Relaxed structures from a DFT study of Zn on Ga's site at the Ga core of the 30° Shockley partial in GaSb (F-43m)

They can include metastable forms and reference structures, such as a clean host or a free molecule. Learned potentials proposed many of the starting structures, and made any amorphous part.

The defect in the dipole's cell (Ga287Sb288Zn, charge -1), relaxed in r2SCAN:
576
Lattice="23.1983 -21.2788 1.0439 21.9976 21.2788 -0.9209 0 0 17.3492" pbc="T T T"
Sb 13.519 10.182 -0.388
Ga 31.075 11.062 -0.313
Sb 18.61 6.641 -0.197
Sb 26.131 6.622 -0.164
Ga 21.124 7.514 -0.162
Ga 28.626 7.502 -0.222
Sb 21.09 10.169 -0.176
Sb 28.594 10.153 -0.227
Ga 23.601 11.04 -0.171
Ga 16.05 11.051 -0.248
Sb 16.075 13.716 -0.219
Ga 26.092 14.58 -0.164
Sb 23.71 3.087 -0.078
Ga 18.676 3.989 -0.126
Ga 26.205 3.971 -0.106
Sb 23.592 13.699 -0.132
Ga 18.603 14.589 -0.144
Sb 18.662 17.25 -0.054
Sb 26.117 17.238 -0.084
Ga 21.186 18.147 -0.027
Sb 14.018 -0.481 0.149
Ga 23.83 0.436 0.051
Ga 16.461 0.453 0.058
Ga 14.034 -3.144 0.304
Ga 29.068 -3.098 0.263
Sb 31.693 -7.502 0.433
Sb 34.23 -3.878 0.433
Ga 11.606 -6.83 0.501
Ga 34.213 -6.564 0.535
Sb 11.626 -4.215 0.509
Sb 9.076 -7.584 0.641
Ga 6.604 -3.136 0.773
Ga 36.778 -3.039 0.929
Sb 6.648 -0.456 0.935
Ga 4.212 0.478 1.047
Sb 44.598 -0.461 1.182
Ga 42.124 0.444 1.247
Sb 4.565 3.12 1.306
Sb 36.937 -0.392 1.406
Ga 7.12 3.989 1.375
Sb 7.178 6.651 1.478
Ga 37.318 4.055 1.622
Sb 37.355 6.693 1.658
Ga 9.716 7.501 1.691
Sb 12.36 3.046 1.831
Sb 34.833 3.219 1.826
Ga 32.362 7.562 1.797
Sb 32.346 10.201 1.824
Ga 12.256 11.097 1.752
Ga 14.867 3.978 1.949
Sb 14.814 6.638 1.863
Sb 29.889 6.633 1.936
Sb 17.317 10.178 1.936
Sb 10.365 -0.676 2.005
Ga 29.95 3.979 2.004
Sb 22.377 6.629 2.019
Ga 17.335 7.519 1.959
Ga 24.882 7.505 2.008
Sb 24.842 10.157 1.994
Ga 19.839 11.047 2
Ga 27.342 11.03 1.952
Sb 19.845 13.707 2.032
Sb 27.328 13.683 1.988
Sb 32.522 -0.437 2.132
Sb 19.945 3.096 2.068
Sb 27.467 3.083 2.064
Ga 22.448 3.977 2.079
Ga 22.36 14.586 2.057
Sb 22.402 17.247 2.138
Ga 24.908 18.146 2.116
Sb 25.132 -0.452 2.211
Ga 20.097 0.448 2.242
Ga 27.626 0.433 2.166
Ga 22.766 -17.265 2.349
Sb 17.61 -0.447 2.288
Ga 12.733 0.438 2.262
Sb 20.264 -18.168 2.382
Sb 22.832 -14.609 2.429
Ga 25.342 -13.723 2.441
Ga 22.829 -6.637 2.439
Sb 22.77 -3.984 2.37
Ga 17.752 -3.1 2.395
Ga 25.273 -3.103 2.374
Ga 17.848 -13.707 2.495
Sb 17.853 -11.057 2.521
Sb 25.367 -11.065 2.472
Ga 20.35 -10.174 2.473
Ga 27.882 -10.185 2.519
Sb 20.328 -7.521 2.455
Sb 27.877 -7.525 2.492
Ga 15.311 -6.661 2.536
Sb 15.271 -4.006 2.482
Sb 30.354 -3.979 2.477
Ga 32.865 -3.054 2.53
Ga 30.394 -6.639 2.575
Ga 10.333 -3.266 2.616
Sb 32.94 -11.097 2.684
Ga 12.851 -10.223 2.659
Sb 12.833 -7.58 2.694
Sb 35.48 -7.502 2.739
Ga 34.812 0.706 2.661
Ga 7.821 -6.72 2.829
Sb 7.838 -4.075 2.888
Ga 38.017 -6.657 2.983
Ga 8.108 0.45 2.995
Sb 38.069 -3.995 3.071
Ga 40.619 -3.132 3.169
Sb 3.049 -0.462 3.221
Ga 0.577 0.455 3.285
Sb 40.892 -0.474 3.401
Ga 38.426 0.392 3.503
Sb 8.43 3.067 3.529
Sb 38.54 3.084 3.733
Ga 36.11 7.559 3.846
Ga 10.996 3.884 3.922
Sb 10.994 6.575 3.893
Sb 13.515 10.18 3.949
Ga 33.626 4.171 3.986
Sb 33.589 6.778 3.98
Ga 13.515 7.501 4.005
Ga 31.094 11.049 4.017
Sb 18.604 6.635 4.145
Ga 28.634 7.517 4.109
Sb 28.604 10.167 4.108
Ga 16.039 11.058 4.092
Sb 16.066 13.725 4.124
Sb 16.152 3.093 4.161
Sb 31.209 3.092 4.158
Ga 18.668 3.98 4.217
Ga 26.209 3.97 4.225
Sb 26.144 6.618 4.17
Ga 21.119 7.517 4.185
Sb 21.096 10.171 4.173
Ga 23.621 11.028 4.187
Sb 23.6 13.694 4.216
Ga 18.596 14.588 4.211
Ga 26.102 14.582 4.181
Ga 31.279 0.411 4.31
Sb 23.715 3.091 4.259
Sb 18.643 17.25 4.298
Sb 26.154 17.246 4.252
Ga 21.161 18.154 4.319
Sb 28.808 -0.455 4.392
Sb 21.394 -0.447 4.396
Ga 16.292 0.448 4.427
Ga 23.88 0.442 4.373
Sb 23.999 -18.159 4.511
Ga 26.52 -17.26 4.526
Ga 21.509 -3.098 4.528
Sb 13.791 -0.476 4.544
Ga 19.022 -17.272 4.57
Sb 19.083 -14.613 4.644
Sb 26.594 -14.603 4.614
Ga 21.582 -13.722 4.607
Sb 21.598 -11.065 4.639
Ga 24.104 -10.18 4.637
Sb 24.088 -7.524 4.618
Ga 19.074 -6.642 4.626
Ga 26.599 -6.647 4.646
Sb 19.017 -3.99 4.561
Sb 26.544 -3.993 4.566
Ga 14.006 -3.126 4.645
Ga 29.051 -3.098 4.608
Ga 29.118 -13.723 4.68
Sb 29.156 -11.059 4.702
Ga 16.603 -10.181 4.701
Sb 16.581 -7.532 4.69
Sb 14.119 -11.086 4.796
Ga 31.682 -10.178 4.826
Sb 31.7 -7.501 4.769
Ga 11.541 -6.655 4.848
Sb 34.25 -3.88 4.768
Ga 34.223 -6.566 4.869
Sb 11.52 -3.983 4.862
Sb 9.069 -7.58 4.98
Ga 6.662 -3.148 5.106
Ga 36.822 -3.083 5.246
Sb 6.914 -0.48 5.212
Ga 34.902 0.7 5.174
Ga 4.415 0.452 5.338
Sb 44.51 -0.456 5.552
Ga 42.033 0.449 5.635
Sb 4.593 3.111 5.632
Sb 37.185 -0.464 5.689
Ga 7.135 3.982 5.693
Sb 7.19 6.646 5.803
Ga 37.345 4.06 5.918
Sb 37.364 6.697 5.992
Ga 9.723 7.5 6.022
Sb 34.876 3.198 6.074
Ga 12.257 11.099 6.091
Sb 12.319 3.025 6.187
Sb 14.798 6.619 6.205
Ga 32.349 7.575 6.182
Sb 32.336 10.211 6.187
Ga 14.845 3.953 6.293
Ga 29.937 3.988 6.303
Sb 29.877 6.641 6.277
Ga 17.321 7.508 6.297
Ga 24.887 7.533 6.325
Sb 17.306 10.169 6.264
Ga 27.314 11.012 6.278
Sb 27.316 13.67 6.34
Sb 32.749 -0.378 6.412
Sb 19.951 3.097 6.403
Sb 27.455 3.091 6.407
Ga 22.45 3.988 6.415
Sb 22.384 6.638 6.36
Sb 24.827 10.165 6.363
Ga 19.831 11.026 6.355
Sb 19.86 13.693 6.364
Ga 22.375 14.592 6.411
Ga 24.915 18.154 6.44
Ga 20.124 0.449 6.538
Sb 22.409 17.252 6.458
Sb 17.644 -0.452 6.559
Sb 25.096 -0.454 6.577
Ga 27.575 0.439 6.55
Sb 20.247 -18.164 6.726
Ga 22.755 -17.264 6.692
Sb 22.766 -3.986 6.713
Ga 17.754 -3.104 6.719
Ga 25.268 -3.104 6.715
Sb 22.826 -14.607 6.769
Ga 17.855 -13.704 6.827
Ga 25.337 -13.715 6.781
Sb 25.369 -11.057 6.81
Ga 20.351 -10.173 6.813
Sb 20.325 -7.52 6.799
Sb 27.887 -7.515 6.829
Ga 22.826 -6.639 6.781
Sb 15.274 -4.011 6.801
Sb 30.378 -3.957 6.808
Ga 12.564 0.42 6.763
Sb 17.854 -11.055 6.861
Ga 27.886 -10.176 6.859
Ga 15.316 -6.665 6.861
Ga 30.408 -6.622 6.908
Ga 32.894 -3.015 6.851
Sb 32.943 -11.098 7.021
Ga 12.845 -10.226 6.963
Sb 12.835 -7.585 6.959
Sb 35.476 -7.5 7.081
Ga 10.3 -3.263 7.141
Ga 7.804 -6.734 7.173
Ga 38.009 -6.653 7.335
Sb 7.813 -4.091 7.262
Sb 38.05 -3.988 7.439
Ga 40.596 -3.119 7.521
Sb 3.106 -0.452 7.48
Ga 7.936 0.479 7.499
Ga 0.631 0.456 7.563
Sb 10.287 -0.67 7.753
Sb 40.77 -0.454 7.797
Ga 38.284 0.482 7.942
Sb 8.392 3.091 7.886
Sb 38.512 3.142 8.085
Sb 10.984 6.582 8.235
Ga 36.107 7.564 8.181
Ga 10.975 3.896 8.272
Ga 33.641 4.009 8.296
Sb 33.624 6.665 8.304
Ga 13.51 7.503 8.343
Sb 13.517 10.181 8.287
Sb 28.578 10.159 8.448
Ga 16.046 11.049 8.427
Ga 31.06 11.06 8.362
Sb 16.167 3.085 8.496
Sb 31.175 3.121 8.483
Ga 18.668 3.986 8.549
Sb 18.605 6.633 8.478
Sb 26.119 6.633 8.51
Ga 21.104 7.544 8.512
Ga 28.614 7.51 8.452
Sb 21.122 10.18 8.497
Zn 23.596 11.037 8.504
Sb 16.078 13.715 8.455
Sb 23.594 13.658 8.545
Ga 18.609 14.585 8.531
Ga 26.056 14.587 8.512
Ga 31.406 0.479 8.554
Sb 23.709 3.09 8.597
Ga 26.202 3.985 8.568
Sb 18.665 17.247 8.62
Sb 26.123 17.243 8.591
Ga 21.187 18.151 8.648
Sb 21.34 -0.447 8.747
Sb 28.913 -0.446 8.688
Ga 16.458 0.449 8.733
Ga 23.829 0.44 8.726
Sb 24.01 -18.16 8.839
Sb 14.016 -0.484 8.824
Ga 19.018 -17.266 8.917
Ga 26.53 -17.262 8.851
Sb 26.599 -14.605 8.941
Ga 21.58 -13.721 8.947
Sb 19.002 -3.986 8.901
Sb 26.555 -3.983 8.901
Ga 21.495 -3.098 8.867
Ga 29.067 -3.094 8.938
Sb 19.078 -14.608 8.985
Ga 29.126 -13.734 9.01
Sb 21.602 -11.064 8.976
Sb 29.157 -11.066 9.037
Ga 16.591 -10.185 9.039
Ga 24.108 -10.178 8.976
Sb 16.565 -7.532 9.031
Sb 24.096 -7.521 8.955
Ga 19.059 -6.64 8.966
Ga 26.607 -6.64 8.981
Ga 14.031 -3.146 8.979
Sb 14.095 -11.065 9.132
Sb 31.694 -7.502 9.108
Sb 34.231 -3.878 9.108
Ga 31.681 -10.18 9.161
Ga 11.601 -6.832 9.176
Ga 34.214 -6.564 9.209
Sb 11.624 -4.217 9.184
Sb 9.072 -7.586 9.316
Ga 6.604 -3.13 9.448
Ga 36.779 -3.039 9.604
Sb 6.65 -0.451 9.61
Ga 4.212 0.48 9.722
Sb 44.598 -0.458 9.856
Ga 42.123 0.446 9.921
Sb 4.565 3.122 9.98
Ga 7.12 3.989 10.05
Sb 36.938 -0.393 10.081
Sb 7.179 6.651 10.153
Ga 37.318 4.055 10.296
Sb 37.354 6.694 10.332
Ga 9.716 7.501 10.367
Ga 12.257 11.097 10.428
Sb 12.358 3.044 10.506
Sb 34.832 3.219 10.499
Sb 14.812 6.636 10.538
Ga 32.357 7.563 10.472
Sb 32.338 10.202 10.499
Ga 14.865 3.977 10.623
Sb 29.883 6.636 10.609
Ga 17.331 7.52 10.628
Sb 17.31 10.178 10.613
Sb 24.825 10.164 10.637
Ga 19.834 11.034 10.635
Ga 27.313 11.017 10.637
Sb 27.321 13.676 10.65
Sb 10.364 -0.677 10.68
Sb 19.945 3.096 10.74
Sb 27.463 3.09 10.738
Ga 29.947 3.982 10.679
Sb 22.381 6.636 10.68
Ga 24.885 7.533 10.693
Sb 19.856 13.7 10.701
Ga 22.372 14.597 10.691
Sb 32.521 -0.437 10.805
Ga 27.624 0.438 10.841
Ga 22.446 3.987 10.751
Sb 22.4 17.253 10.815
Ga 24.906 18.15 10.785
Sb 25.132 -0.451 10.884
Ga 12.732 0.436 10.936
Ga 20.096 0.449 10.916
Ga 22.766 -17.265 11.023
Sb 22.77 -3.984 11.044
Ga 25.273 -3.102 11.048
Sb 17.61 -0.447 10.963
Sb 20.263 -18.166 11.057
Sb 22.832 -14.609 11.104
Ga 25.343 -13.723 11.115
Sb 25.368 -11.065 11.147
Ga 20.35 -10.174 11.147
Sb 20.328 -7.521 11.13
Ga 22.829 -6.637 11.114
Ga 17.751 -3.1 11.07
Ga 17.848 -13.707 11.169
Sb 17.852 -11.057 11.195
Ga 27.883 -10.185 11.194
Sb 27.877 -7.526 11.167
Ga 15.31 -6.662 11.211
Ga 30.394 -6.639 11.249
Sb 15.271 -4.007 11.156
Sb 30.354 -3.979 11.151
Ga 32.865 -3.054 11.204
Ga 12.845 -10.223 11.335
Ga 10.331 -3.267 11.29
Ga 34.812 0.705 11.334
Sb 32.941 -11.097 11.36
Sb 12.832 -7.581 11.368
Sb 35.481 -7.502 11.414
Ga 7.81 -6.723 11.501
Sb 7.837 -4.077 11.561
Ga 38.017 -6.658 11.655
Sb 38.07 -3.995 11.745
Ga 8.108 0.453 11.669
Ga 40.621 -3.132 11.841
Sb 3.05 -0.459 11.896
Ga 0.577 0.455 11.961
Sb 40.892 -0.474 12.075
Ga 38.426 0.391 12.177
Sb 8.431 3.068 12.205
Sb 38.54 3.084 12.407
Ga 36.11 7.559 12.521
Ga 10.997 3.885 12.598
Sb 10.994 6.575 12.569
Sb 13.515 10.181 12.628
Ga 33.626 4.17 12.66
Sb 33.589 6.777 12.653
Ga 13.515 7.501 12.68
Ga 31.094 11.05 12.698
Sb 16.152 3.093 12.835
Sb 31.209 3.091 12.831
Sb 18.604 6.635 12.814
Sb 26.143 6.618 12.846
Ga 21.119 7.517 12.842
Ga 28.634 7.517 12.787
Sb 21.097 10.172 12.823
Sb 28.603 10.167 12.783
Ga 23.622 11.029 12.821
Ga 16.039 11.058 12.765
Sb 16.066 13.725 12.797
Ga 26.102 14.582 12.837
Sb 23.715 3.091 12.928
Ga 18.668 3.98 12.888
Ga 26.209 3.969 12.907
Sb 23.6 13.695 12.864
Ga 18.596 14.588 12.865
Sb 26.154 17.246 12.921
Ga 23.88 0.442 13.046
Ga 31.279 0.41 12.984
Sb 18.643 17.249 12.972
Ga 21.161 18.154 12.993
Sb 28.808 -0.455 13.065
Sb 21.394 -0.447 13.07
Ga 16.292 0.449 13.101
Sb 23.998 -18.16 13.186
Ga 19.022 -17.271 13.245
Ga 26.519 -17.26 13.201
Sb 19.017 -3.99 13.236
Sb 26.544 -3.993 13.24
Ga 21.508 -3.098 13.203
Sb 13.791 -0.476 13.218
Sb 19.083 -14.613 13.318
Sb 26.594 -14.603 13.289
Ga 21.582 -13.723 13.281
Sb 21.598 -11.065 13.313
Ga 24.104 -10.181 13.311
Sb 24.088 -7.525 13.293
Ga 19.074 -6.642 13.3
Ga 26.598 -6.648 13.32
Ga 14.006 -3.126 13.32
Ga 29.051 -3.099 13.282
Ga 29.118 -13.724 13.355
Sb 29.155 -11.059 13.377
Ga 16.603 -10.181 13.375
Sb 16.581 -7.532 13.365
Sb 31.7 -7.502 13.443
Sb 34.25 -3.881 13.442
Sb 14.119 -11.087 13.469
Ga 31.682 -10.178 13.5
Ga 11.542 -6.655 13.522
Ga 34.222 -6.567 13.543
Sb 11.521 -3.983 13.536
Sb 9.068 -7.579 13.65
Ga 6.663 -3.149 13.777
Ga 34.902 0.699 13.847
Ga 36.822 -3.083 13.919
Sb 6.914 -0.48 13.886
Ga 4.415 0.452 14.012
Sb 44.51 -0.456 14.231
Ga 42.033 0.448 14.309
Sb 4.593 3.111 14.307
Sb 37.185 -0.464 14.363
Ga 7.135 3.981 14.368
Sb 7.19 6.646 14.478
Ga 37.346 4.059 14.592
Sb 34.876 3.197 14.748
Sb 37.365 6.697 14.665
Ga 9.722 7.5 14.697
Ga 12.255 11.099 14.767
Sb 12.321 3.027 14.862
Sb 14.801 6.621 14.88
Sb 29.882 6.637 14.95
Ga 32.355 7.573 14.858
Sb 17.314 10.17 14.942
Sb 32.344 10.209 14.861
Ga 14.848 3.955 14.968
Ga 29.94 3.983 14.979
Sb 22.38 6.629 15.021
Ga 17.326 7.509 14.967
Ga 24.884 7.504 15.011
Sb 24.841 10.155 15.005
Ga 19.838 11.041 14.991
Ga 27.341 11.026 14.963
Sb 19.85 13.701 15.033
Sb 27.322 13.678 15
Ga 22.365 14.585 15.044
Sb 32.749 -0.379 15.085
Sb 19.951 3.096 15.076
Sb 27.459 3.084 15.082
Ga 22.452 3.978 15.087
Sb 22.412 17.246 15.134
Ga 24.918 18.151 15.108
Sb 17.644 -0.452 15.233
Ga 20.124 0.448 15.212
Ga 27.577 0.433 15.226
Sb 25.097 -0.455 15.251
Sb 20.247 -18.164 15.4
Ga 22.755 -17.264 15.366
Sb 22.826 -14.607 15.444
Sb 22.766 -3.986 15.387
Ga 17.755 -3.104 15.393
Ga 25.268 -3.105 15.389
Ga 12.566 0.422 15.438
Ga 17.855 -13.704 15.501
Ga 25.336 -13.715 15.456
Sb 17.855 -11.055 15.535
Sb 25.368 -11.057 15.484
Ga 20.352 -10.173 15.487
Ga 27.885 -10.176 15.533
Sb 20.325 -7.521 15.474
Sb 27.887 -7.515 15.503
Ga 15.317 -6.664 15.536
Ga 22.826 -6.639 15.456
Sb 15.275 -4.011 15.476
Sb 30.378 -3.958 15.481
Ga 32.894 -3.015 15.525
Ga 12.851 -10.226 15.638
Sb 12.837 -7.585 15.633
Ga 30.408 -6.623 15.582
Sb 32.942 -11.098 15.697
Sb 35.475 -7.5 15.756
Ga 7.814 -6.731 15.845
Ga 10.303 -3.262 15.815
Sb 7.814 -4.09 15.934
Ga 38.008 -6.652 16.007
Sb 38.048 -3.988 16.114
Ga 40.594 -3.12 16.193
Sb 3.106 -0.455 16.155
Ga 0.631 0.456 16.239
Ga 7.935 0.477 16.174
Sb 10.288 -0.669 16.427
Sb 40.769 -0.454 16.472
Ga 38.283 0.481 16.617
Sb 8.392 3.09 16.561
Sb 38.512 3.141 16.76
Ga 10.976 3.896 16.947
Sb 10.985 6.583 16.91
Ga 36.111 7.564 16.855
Ga 33.644 4.006 16.971
Sb 33.628 6.663 16.978
Ga 13.511 7.504 17.018
Ga 31.408 0.476 17.229
Sb 16.172 3.091 17.171
Sb 31.178 3.118 17.157
Sb 28.915 -0.45 17.363
Sb 21.34 -0.447 17.422
Sb 24.01 -18.16 17.514
Ga 26.53 -17.263 17.526
Ga 21.496 -3.098 17.542
Ga 19.019 -17.267 17.591
Sb 26.599 -14.605 17.616
Ga 21.579 -13.721 17.622
Sb 24.095 -7.521 17.629
Ga 19.059 -6.64 17.64
Sb 19.002 -3.986 17.576
Sb 26.555 -3.984 17.576
Sb 19.078 -14.609 17.66
Ga 29.125 -13.734 17.685
Sb 21.602 -11.064 17.651
Sb 29.156 -11.066 17.712
Ga 16.595 -10.184 17.713
Ga 24.107 -10.178 17.651
Sb 16.565 -7.532 17.705
Ga 26.607 -6.64 17.655
Sb 14.1 -11.066 17.807
Ga 31.679 -10.18 17.836
